Task: estimate the r2SCAN+rVV10 result for a surface Ni atom (bonded to 6 Al and 4 Ni, and to Mg of the adsorbate; 0.1 Å below the adsorbate-free surface's top heavy atom; one of 2 alike) beside adsorbed MgCp2 (with a ligand detached from its metal) on pristine NiAl (110) facet (coverage 1.08 per nm²) (remark: partly dissociated, with a bond stretched by over 18%).
Answer: shortest bond length Ni-Al 2.40 Å, longest bond length Ni-Al 2.50 Å, shortest bond length Ni-Ni 2.75 Å, longest bond length Ni-Ni 2.92 Å and bond length Ni-Mg (to the adsorbate) 2.87 Å